Simulation summary

When wurtzite AlN with a proton bonded to N at its 180° (21-30) domain wall (array of kinks spaced 2.5 cells apart on an IDB*, wall moves as the kinks move, defect of charge +1, wall area 82 Å²/defect) is calculated with LDA on r2SCAN+rVV10 geometries (remark: not checked against measurements; the defect partly reverses its neighbours; uncorrected for its images' field, which can attract the wall), the defect binding energy at the domain wall, where positive values favor binding is 0.572 eV and the magnitude of the defect energy difference between the two domains is 0.000 eV.